First-principles data

We ran DFT-r2SCAN on MAX phase Zr₂BSe and found that its magnetic moment is 0.00 μB per atom.
When orthorhombic GaPH₂Cl₂ in Imm2 is calculated with r2SCAN+D4, the magnetic moment is 0.00 μB per atom.
We ran DFT-PBEsol on monoclinic WTiO₄ in C2/m (wavelength: 633, thickness: 200) and found that its least plasma energy over polarisations is 1.73 eV, its reflectance at 633 nm is 12 %, its plasmonic quality −ε1/ε2 at 633 nm is 0.00, its lightness L* is 45, its redness a* is 1 and its yellowness b* is -11.
We ran r2SCAN+rVV10 on triclinic TaWO₇Cl in P1̄ and found that its static dielectric constant is 48.5.